Simulation summary

SevenNet-0 (machine-learned potential) predicts that CdSiF6 in R-3 has an average volume per atom of 13.6 A^3/atom.
PET-MAD-S 1.6+D3(BJ) (machine-learned potential) gives Hg4SeTe3 in Pmm2 a formation energy of -0.20 eV atom⁻¹.
DFT-PBEsol predicts that Nb2Rh4ZnHg in Cmmm has a mean density of states in a window of roughly ±0.4 eV centred on EF of 0.429 states/eV per atom, a Voigt–Reuss–Hill shear modulus of 84.13 GPa, a VRH Young's modulus of 224.9 GPa, a Γ-point frequency of the computational cell's topmost phonon branch of 230.0 cm-1, a mixing energy relative to NbRh2Zn and NbRh2Hg in the I4/mmm structure of 12.61 meV/atom and a Poisson's ratio (Hill) of 0.337.
DFT-r2SCAN gives AlHf4N4 in I4/m (under 8 GPa pressure) a cell parameter a of 6.910 Å, a c-axis lattice parameter of 4.465 Å, a mass density of 12.41 g cm⁻³, a nearest-neighbor distance averaged over all atoms of 2.129 Å, a shortest Al–X distance (X in the first shell) of 2.093 Å and a longest Al–X distance (X = first-shell neighbor) of 2.093 Å.